DFT results

## Ba4CoCuO6 in C2/m
r2SCAN+rVV10 results
largest spin moment on one atom: 1.681 μB

## MgHfN2 in P3m1
r2SCAN results
density: 7.713 g/cm³
mean distance to the nearest neighbour: 2.075 Å
lattice constant a: 3.250 Å
lattice constant c: 5.433 Å
mean distance from the Mg site to its 4 nearest neighbours: 2.119 Å

## CuSnSeS2 in C2/m, on the lattice of PdSnSeS2
r2SCAN results
density of states within about 0.2 eV of the Fermi level: 0.445 states/eV per atom

## RbNa2AgSO in Pmn21
PBEsol results
electron effective mass: 0.60 m_e

## YSc5AlN7 in R3m, -1% uniaxial strain along [1-100]
r2SCAN results
volume: 11 Å³/atom

## CTe2 (carbon ditelluride) in Pa-3, P = 3 GPa
rVV10 results
remark: without LO-TO splitting
highest zone-center phonon: 1044 cm-1

## MgHgSi2P4 in I-4
GLLB-SC results
remark: doubtful
hole mass (harmonic mean over directions): 0.446 m_e

## YLiGa in P63/mmc, P = 4 GPa
LDA (VWN) results
computed band gap: 0.0 eV